At the a learned potential, on a structure that it relaxed and DFT didn't level, Er<sub>11</sub>Co<sub>4</sub>Al<sub>9</sub> (Cmmm) (partner: Cu(001), face: (0 0 1)) shows a MLIP work of adhesion W<sub>ad</sub> with Cu(001) (MLIP-relaxed structure, no DFT relaxation) of 2.91 J m⁻².